DFT results

HSE03 run on (11-20)-oriented NaCrSe2 surface [R3m], 9.3 Å slab finished: E_vac − E_CBM = 4.20 eV
vdW-DF-cx run on (11-20)-oriented RbFeO6I surface [P312], 5.0 Å slab finished: E_vac − E_CBM = 5.86 eV
HSE06+D3(BJ) run on TeAsCl [P63mc], isolated sheet, 1-layer slab (remark: doubtful) finished: E_vac − E_CBM = 5.19 eV
vdW-DF run on (010)-oriented ordered Mg0.5Hg0.5S surface [Pmc21], 7.0 Å slab finished: E_vac − E_CBM = 4.00 eV
HISS run on (001)-oriented MgY2F8 surface [C2/m], 12.9 Å slab finished: E_vac − E_CBM = 0.90 eV
HSE run on (111)-oriented vacancy-ordered double perovskite K2TiCl6 surface, 11.2 Å slab finished: E_vac − E_CBM = 4.11 eV
rVV10 run on ScPS4 [P-1], sheet, 2 layers finished: E_vac − E_CBM = 4.82 eV
HSE run on CuB2C8N8, sheet finished: E_vac − E_CBM = 6.08 eV
GGA-PBEsol run on (100)-oriented H2MnOCl2 surface [Pnma], 4.4 Å slab finished: E_vac − E_CBM = 3.56 eV
HSE12s run on SnBr2 [P63/m], (0001) surface, 8.8 Å film finished: E_vac − E_CBM = 3.24 eV
HSEsol run on BaO [P63/mmc], (10-10) surface, 3.9 Å film finished: E_vac − E_CBM = 0.89 eV [experiment: BaO (Fm-3m): electron affinity = 1.3 eV]
HISS run on Pb2RuBiO6, (001) slab, thickness: approx. 8 Å, indexing: ordered cell, substitution: Ba for outermost Pb finished: E_vac − E_CBM = 1.39 eV
MS1 run on Hf2TiSe6 [P-31m], isolated sheet, 1-layer slab finished: E_vac − E_CBM = 5.09 eV
LDA run on Pb4S2TeSe, isolated sheet (remark: doubtful) finished: E_vac − E_CBM = 3.42 eV
HSE run on MgCd2HgTe4, (11-20) slab, around 9 Å in thickness finished: E_vac − E_CBM = 3.64 eV
LDA run on (110)-oriented tetragonal AgInSe2 surface, 4.3 Å slab finished: E_vac − E_CBM = 4.31 eV
GGA-PBEsol run on CdSnS2 [P63mc], (10-10) surface, 14.1 Å film (remark: doubtful: the cells may differ in a second way, such as a distortion that only some of them made, so their differences needn't come from the stated change) finished: E_vac − E_CBM = 3.94 eV
GGA-PBEsol run on InAlBi2 [I-42d], (110) surface, 9.3 Å film finished: E_vac − E_CBM = 3.80 eV
r²SCAN run on AgGaS2 [Pmn21], (010) surface, 15.8 Å film finished: E_vac − E_CBM = 4.88 eV
PBEsol+D3 run on (010)-oriented Al2PN surface [Cm], 5.2 Å slab finished: E_vac − E_CBM = 3.77 eV
GGA-PBEsol run on YAlO3, (010) slab, ≈11-Å-thick layer, indices in the ordered crystal's lattice basis finished: E_vac − E_CBM = 2.45 eV
HISS run on (100)-oriented Ba2Fe2OSe2F2 surface [I4/mmm], 4.1 Å slab (remark: doubtful: this k-mesh is coarse for a metal) finished: E_vac − E_CBM = 2.75 eV
r²SCAN run on MoTe2, Cr substituting for Mo in a sheet, 1 in 12 finished: E_vac − E_CBM = 4.13 eV
r2SCAN+D4 run on In2S3, sheet finished: E_vac − E_CBM = 4.74 eV
HISS run on (010)-oriented monoclinic GdNbO4 surface, 11.0 Å slab finished: E_vac − E_CBM = 3.02 eV
HSE run on (110)-oriented Pb4SnS5 surface [I4/m], 6.6 Å slab finished: E_vac − E_CBM = 2.98 eV
r2SCAN+rVV10 run on (11-20)-oriented Ga2Al3PAs4 surface [R3m], 8.0 Å slab finished: E_vac − E_CBM = 4.13 eV
GGA-PBEsol run on Ga3AlAs4 [P3m1], (11-20) surface, 6.0 Å film finished: E_vac − E_CBM = 4.55 eV
r2SCAN+D3(BJ)-ATM run on (010)-oriented CaYO2Cl surface [C2/m], 3.9 Å slab finished: E_vac − E_CBM = 1.59 eV
GAM run on AlAsSiS, Ga atom occupying an Al lattice site in a sheet, 1 out of 12 (remark: doubtful) finished: E_vac − E_CBM = 3.46 eV
BEEF-vdW run on (110)-oriented half-Heusler TiRhSb surface, 8.6 Å slab finished: E_vac − E_CBM = 4.25 eV
GGA-PBEsol run on (010)-oriented GdTaO4 surface [P2/c], 10.9 Å slab finished: E_vac − E_CBM = 4.09 eV